Calculated properties

CsRbPtC<sub>2</sub> (cesium rubidium platinum carbide) (space group P3m1) / MS2 / calculated band gap E<sub>g</sub> 1.28 eV
(100) CuIn<sub>2</sub>AsS<sub>2</sub> surface (space group I-4m2), 8.1 Å thick film / HSE12 / calculated band gap E<sub>g</sub> 0.91 eV
ordered Ba<sub>0.5</sub>Ca<sub>0.5</sub>Al<sub>2</sub>Se<sub>2</sub>Te<sub>2</sub> (space group C222) / DFT-HSE06 / calculated band gap E<sub>g</sub> 2.87 eV
UN<sub>2</sub> (uranium nitride) (space group Fm-3m), (111) facet, 9.0 Å thick film / DFT-HSE06 / calculated band gap E<sub>g</sub> 1.69 eV
Cs2WBr6 (cesium hexabromotungstate(IV)) (space group Fm-3m), (1 1 1) surface, d_slab = 12.2 Å / DFT-r2SCAN / calculated band gap E<sub>g</sub> 0.00 eV
MnBiSe<sub>2</sub>Br, (001) film, roughly 13 Å in thickness, outermost Bi sites occupied by In / PBEsol+DMFT / calculated band gap E<sub>g</sub> 0.00 eV
LiBeN (lithium beryllium nitride) (space group P2<sub>1</sub>/c), (001) facet, 4.7 Å thick film / DFT-HSE06 / calculated band gap E<sub>g</sub> 2.13 eV
Ba<sub>6</sub>Sr<sub>2</sub>Mg intermetallic (space group Cm) / AM05 / calculated band gap E<sub>g</sub> 0.00 eV
CsRb<sub>2</sub>LaF<sub>6</sub> (cesium rubidium lanthanum fluoride) (space group C2/m), (010) facet, 14.0 Å thick film / DFT-HSE06 / calculated band gap E<sub>g</sub> 6.91 eV
Cs2TaF2Br4 (space group C2/m) / BEEF-vdW / calculated band gap E<sub>g</sub> 0.00 eV
BaAu<sub>5</sub> intermetallic (space group P6/mmm), (10-10) facet, 4.0 Å thick film / r²SCAN+rVV10 / calculated band gap E<sub>g</sub> 0.00 eV [lab value: bulk BaAu5 (P6/mmm): band gap 0 eV (a metal, no gap)]
Sr<sub>2</sub>Sb<sub>2</sub>O<sub>7</sub> (space group Cmc2<sub>1</sub>) / LAK / calculated band gap E<sub>g</sub> 0.16 eV [lab value: Sr2Sb2O7 (Imma): band gap 3.86 eV]
PtCu<sub>2</sub>Ni<sub>4</sub> intermetallic (space group P-1) / DFT-PBEsol / calculated band gap E<sub>g</sub> 0.00 eV
CaCo<sub>2</sub>Si<sub>2</sub> (calcium cobalt silicide) (space group I4/mmm), (100) facet, 5.8 Å thick film / DFT-PBEsol / calculated band gap E<sub>g</sub> 0.00 eV
Ba<sub>4</sub>Ti<sub>3</sub>SnS<sub>12</sub> (barium titanium tin sulfide) (space group I4mm) / DFT-HSE06 / calculated band gap E<sub>g</sub> 0.66 eV
ScMo<sub>2</sub>Al<sub>4</sub> intermetallic (space group I4/mmm) / HISS / calculated band gap E<sub>g</sub> 0.00 eV